{"compound": "HfO2", "space_group": "Pca21", "system": "In on Hf's site, charge -2, spin 1/2, about C1 symmetry, nucleus: In with 5 O at 2.15 to 2.41 Å, part of the defect and with the most spin", "method": "PBEsol on HSE06 geometries", "remark": "this charge is never the stable one; the electron may be partly the host's own; the isotropic part lacks core polarization", "Fermi contact hyperfine parameter a of ¹¹⁵In [MHz]": 11278, "axial component of the ¹¹⁵In hyperfine tensor, (A∥ − a_iso)/2 [MHz]": 15.7}
{"compound": "zinc blende InP", "space_group": "F-43m, No. 216", "system": "(C_{P}–V_{P}) defect complex, charge +1, spin 1/2, about Cs symmetry, nucleus: In with 4 P at 2.55 to 2.59 Å, 4.11 Å from the atom with the most spin, mean of 2 alike", "method": "PBEsol on HSE06 geometries", "remark": "this charge is never the stable one; the isotropic part lacks core polarization", "Fermi contact hyperfine parameter a of ¹¹⁵In [MHz]": 56.5, "axial component of the ¹¹⁵In hyperfine tensor, (A∥ − a_iso)/2 [MHz]": 3.30}
{"compound": "bixbyite In2O3", "system": "(Sn_{In}–O_{i}) defect complex, charge 0, spin 1/2, on the In site with 6 O at a mean 2.19 Å, about C1 symmetry, nucleus: In with 6 O at 2.11 to 2.22 Å, 2.11 Å from the atom with the most spin", "method": "DD-PBE0 on HSE06 geometries", "remark": "this charge is never the stable one; the isotropic part lacks core polarization", "Fermi contact hyperfine parameter a of ¹¹⁵In [MHz]": -73.5, "axial component of the ¹¹⁵In hyperfine tensor, (A∥ − a_iso)/2 [MHz]": -2.14}
{"compound": "c-Si", "system": "(C_{Si}–In_{Si}) defect complex, charge 0, spin 1/2, about Cs symmetry, nucleus: In with 1 C at 2.31 Å and 3 Si at 2.56 to 2.61 Å, part of the defect, 2.61 Å from the atom with the most spin", "method": "HSE06", "remark": "the cell is far too small for this state; the isotropic part lacks core polarization", "Fermi contact hyperfine parameter a of ¹¹⁵In [MHz]": -97.3, "axial component of the ¹¹⁵In hyperfine tensor, (A∥ − a_iso)/2 [MHz]": 43.1}
{"compound": "ZnGaInO4", "space_group": "P2/m, No. 10", "system": "W_{Ga} center, Ga and Zn ordered in rows, charge +1, spin 1, about Cs symmetry, nucleus: In with 6 O at 2.15 to 2.26 Å, 3.7 Å from the atom with the most spin", "method": "r2SCAN on HSE06 geometries", "remark": "the isotropic part lacks core polarization", "Fermi contact hyperfine parameter a of ¹¹⁵In [MHz]": 36.1, "axial component of the ¹¹⁵In hyperfine tensor, (A∥ − a_iso)/2 [MHz]": 1.14}